crystal, space group, system, functional, result
MgCdZnO3, P3m1, -0.5% biaxial strain in the (0001) plane, DFT-PBEsol, lowest zone-center optical phonon frequency (negative if imaginary) 47.83 cm-1; isotropic average of the lattice thermal conductivity tensor at room temperature 15.21 W/m-K; 300 K lattice thermal conductivity (LTC) transverse to the c axis 18.98 W/m-K; lattice thermal conductivity in the c direction at room temperature 7.669 W/m-K; directionally averaged lattice thermal conductivity at room temperature without isotope scattering 16.13 W/m-K
Pt2Mo-type MoNi2, Immm, -3% biaxial strain in the (001) plane, PET-OMAD-S (machine-learned potential), lowest zone-center optical phonon frequency (negative if imaginary) 187.9 cm-1
cubic Au3VSe4, P-43m, -, PET-MAD-S 1.6 (machine-learned potential), lowest zone-center optical phonon frequency (negative if imaginary) 20.94 cm-1
InGaN2, R-3m, -, DFT-PBEsol, lowest zone-center optical phonon frequency (negative if imaginary) 126.3 cm-1; isotropic average of the lattice thermal conductivity tensor at room temperature 5.256 W/m-K; 300 K lattice thermal conductivity (LTC) transverse to the c axis 4.862 W/m-K; lattice thermal conductivity in the c direction at room temperature 6.043 W/m-K; directionally averaged lattice thermal conductivity at room temperature without isotope scattering 5.265 W/m-K